Computed values

| compound | case | functional | remark | ¹⁷O NMR quadrupolar coupling parameter C_Q [MHz] | electric-field-gradient (EFG) asymmetry η |
|---|---|---|---|---|---|
| a-InGaZnO$_4$ (cooling rate 3 K/ps) | O atom (bonded to 3 In and 1 Zn at 1.95 to 2.21 Å), defect-free, melt-quenched sample 5 | r²SCAN | such values missed their lab check; a learned potential made the glass | -1.84 | 0.56 |